Computed values

the CHOH* → HCO* + H* step on Al-terminated D0₂₃-ZrAl3(110) was studied in rev-vdW-DF2 (remark: not checked against measurements), where its surface reaction energy ΔE, each adsorbate in its own cell equals -0.77 eV.
The reaction H2O(g) → O(surface) + H2(g) on 4H polytype SiC(11-20), adsorbed O coverage 29.8 nm⁻² on the initially clean surface (1.07 nm² cell) was studied in RPBE//r²SCAN+rVV10 (remark: r2SCAN+rVV10 missed its lab check on metals; a rebuilt layer, which a real surface needn't reach), where its mean differential reaction energy over the range from zero to this coverage equals -0.69 eV.
Within r²SCAN+rVV10, a shorted parallel-plate capacitor made of (0001)-oriented WZ Al0.86B0.14N and (111)-oriented, silicon-terminated NiSi2 electrodes (8 cation planes thick, ordered alloy with zigzag chains of the rarer cation, fluorite-type NiSi2 strained to fit the film, abrupt single-domain model, planes counted from the interface that the polarization points away from) (remark: not checked against measurements; the electrode is strained by up to 5.8%; an electrode reconstructed) is found to have a Bader charge averaged over the cations in cation plane 7 of 2.36 e and a Bader charge averaged over the cations in cation plane 8 of 2.25 e.
Within HSE06 ΔSCF, the mean line of the regular O atoms inside the amorphous SiO2 on the channel's lower face in a stack of HfO2/SiO2/Si0.5Ge0.5(001) (channel strained to Si) (remark: one small model of the interface; the alloy is an ordered stand-in; includes this model's interface dipole) is found to have an O 1s photoelectron peak shift in binding energy, zeroed at the mean line within the amorphous SiO2 film on the channel's upper side of -0.02 eV.
Within DFT-r2SCAN, the 13 O atoms (those within 4 Å of the defect) at an O vacancy holding one H (charge +1; as H on metal; the missing O was bonded to 3 Ga; nearest metals Ga at 1.8 Å, Ga at 1.9 Å, Ga at 2.8 Å, Ga at 3.5 Å and Ga at 3.7 Å) in amorphous Ga-Zn oxide (Ga:Zn = 2:1) (remark: not checked against measurements; a learned potential made the glass; includes a lasting rearrangement of the glass; without the cell's charged background, about 0.2 eV higher per unit of positive charge) is found to have a mean O 1s binding energy shift in the initial-state approximation, relative to the same atoms without the defect of -0.02 eV.
Within transition-state theory with Eckart tunneling on r²SCAN-D4//ωB97X-D3(BJ) (ωB97X-V for some structures), W(NH2)3Cl3 + NH3 → W(NH2)4Cl2 + HCl (gas-phase protonolysis) (remark: the same calculation in ωB97M-V missed its lab check on rates) is found to have a log10 k_HPL at 100 °C (k in cm³/molecule/s) of -17.8, a log10 k_HPL at 200 °C (k in cm³/molecule/s) of -16.7, a log10 k_HPL at 300 °C (k in cm³/molecule/s) of -16.1 and a log10 k_HPL at 400 °C (k in cm³/molecule/s) of -15.6.
Within DFT-HSE06, a vacancy–germanium defect pair (Vac(O)–Ge(Si)) in alpha-quartz SiO2 (space group P3_221, No. 154) (net spin 1 μB at charge -1 and 0 μB at charge -2) (remark: the same atoms are lower as another defect; such energies were too low in their lab check) is found to have an E_opt (vertical), electron photoionization to the conduction band from charge -2 of 1.97 eV and a vertical emission energy for radiative capture of a hole by the defect in charge state -2 of 5.85 eV.
Within binary-encounter-Bethe (BEB) theory on G0W0 levels//ωB97X-D3(BJ), gaseous SiH2(SMe2) (name: (dimethyl sulfide)dihydridosilicon) (remark: not checked against measurements) is found to have a peak position of the electron-impact ionization cross section of 60 eV.
Palladium replacing germanium (Pd(Ge)) in rutile GeO2 (space group P4_2/mnm, No. 136) was studied in DD-RSH-CAM (remark: this charge state isn't settled), where its shortest Pd–O bond length, q = +2 equals 1.88 Å and its displacement of Pd from the lattice site in charge state +2 equals 0.18 Å.
Within r²SCAN ΔSCF on r²SCAN+rVV10 geometries, a surface Rh atom (bonded to 9 Rh, and to W of the adsorbate; 0.1 Å below the adsorbate-free surface's top heavy atom) beside intact adsorbed WCl5 on pristine Rh(111) (coverage 1.01 per nm²) (remark: its lab check passed, but had no case like this; includes a rearrangement of the slab; may be in another magnetic state; at best metastable, as a reacted form is lower) is found to have a Rh 3d5/2 binding energy (referenced to the Fermi level, calibrated to one measured line) of 306.92 eV, a XPS chemical shift of Rh 3d5/2 from the substrate component of -0.30 eV, a Rh 3d5/2 core-level shift excluding final-state screening, relative to the same line of the substrate of -0.29 eV and a screening component of the substrate-referenced rhodium 3d5/2 binding-energy shift of -0.01 eV.
GaAlAs2 (P-4m2) with Mg on 3.12% of the Ga sites (3.4×10²⁰ cm⁻³) (ordered alloy, periodic array of neutral dopants, at the undoped r2SCAN lattice, no spin-orbit coupling) was studied in LAK on r²SCAN geometries (remark: not checked against measurements), where its height of the valence-band maximum (VBM) above the Fermi energy equals 0.112 eV and its CBM position above E_F equals 1.926 eV.
the 180° domain wall on (010) in polar orthorhombic (Pca21) HfO2 (with the tetragonal pattern kept and the polar layers in register, strained across the polar axis by 0% along a and +1.5% along b) was studied in DFT-PBEsol (remark: not checked against measurements), where its domain wall energy equals 357.1 mJ/m², its energy barrier for collective wall migration by one step (O remains in its cation tetrahedron) equals 73.6 mJ/m² and its change of P across the DW, with O remaining inside its cation tetrahedron equals 104.4 μC cm⁻².
Within r²SCAN-D4/SMD//B3LYP-D4 with no outer waters, the aqueous conversion of [Ba(HO2)(OH)(H2O)6] (distorted square antiprismatic, singlet, ligand bound by 1 OH, protonated at coordinated O) to [Ba(HO2)(OH)(H2O)5] (dodecahedral, singlet, ligand bound by 1 O and 1 OH, protonated at coordinated O) (balanced by liquid water; ligand, in any protonation state: peroxide) (remark: not checked against measurements) is found to have a standard Gibbs energy change at 25 °C of -4.4 kJ/mol.
the entrance-channel complex of the protolysis WCl5(g) + CH3C(O)OH(g) → W(CH3C(O)O)Cl4(g) + HCl(g) (doublet) was studied in ωB97M-V//ωB97X-D3(BJ) (remark: not checked against measurements; strong spin-orbit coupling is left out), where its ΔH(298 K) relative to separated reactants equals -95.7 kJ/mol.
Within r²SCAN ΔSCF on r²SCAN+rVV10 geometries, an O atom (bonded to H and C) of intact adsorbed EtCOOH on pristine Co(0001) (coverage 1.19 per nm²) (remark: not checked against measurements) is found to have a core-level O 1s binding-energy shift (relative to O bonded to H and C in gaseous EtCOOH, after adding the adsorbate-free surface's work function) of -1.41 eV, an initial-state part of the O 1s shift (relative to O bonded to H and C in gaseous EtCOOH, after adding the adsorbate-free surface's work function) of 1.84 eV and a final-state (screening) part of the O 1s shift (relative to O bonded to H and C in gaseous EtCOOH, after adding the adsorbate-free surface's work function) of -3.25 eV.
W(NtBu)2(NMe2)2 adsorbed on bare hexagonal La2O3(0001) (coverage 0.62 per nm², intact) was studied in RPBE-D3//r²SCAN+rVV10 (remark: not checked against measurements), where its energy of adsorption, negative when adsorption is favorable equals -1.57 eV.